Computed values

## trigonal niobium hemicarbide (P3̄m1), tin substitutional on niobium, 1 in 18
r2SCAN meta-GGA results
unit cell dimension a: 3.137 Å
unit cell dimension c: 5.003 Å
average of the 3 shortest interatomic distances from the doping site: 2.459 Å
atomic volume change ΔΩ/Ω_0: 0.701 %

## monoclinic Al₅As₆Ga₂P (Cm), neutral phosphorus-on-gallium antisite defect (next to 4 As), 28-atom cell, from the pure elements
HSE06 hybrid DFT results
remark: doubtful: it includes the strain energy of another functional's geometry
E_form: 3.00 eV

## trigonal CoMo₂Ni₂Si₄(101̄0) slab (P3̄m1), 9.8 Å film
r2SCAN meta-GGA results
vacuum work function: 4.58 eV

## cubic Al₂CuPt (Fm3̄m), neutral vacant platinum site, 32-atom cell
DFT (PBEsol) results
electronic density of states near the Fermi level (within about 0.4 eV): 0.237 states/eV per atom

## Pt5NiGeSi2 (I-4m2), (100) surface, 7.8 Å film
HSE06 hybrid DFT results
computed band gap: 0.00 eV

## rock-salt ZnO (Fm-3m), V substituting for Zn, 6.25% V
HSE06 hybrid DFT results
net spin magnetic moment per cell: 3 Bohr magnetons
maximum atom-resolved spin moment: 2.451 Bohr magnetons

## triclinic Bi₂HgSn₂(100) slab (P1̄), 4.4 Å film
PET-OMAD-S (machine-learned potential) results
surface energy γ: 0.32 J/m²

## CsCl-type RhIn (Pm-3m)
r2SCAN meta-GGA results
electronic density of states near the Fermi level (within about 0.4 eV): 0.476 states/eV per atom